formula & symmetry & system & functional & remark & result \\
\hline
MgAuBiTe3(100) surface & P2_1/m & 8.4 Å thick & TM & doubtful: it includes the strain energy of another functional's geometry & γ_surf 0.19 J/m2 \\
Sb2STe2 & P2/m & - & r2SCAN+D3(BJ) & doubtful: the gap is so narrow that the bands may be inverted & conduction-band effective mass 0.19 mₑ \\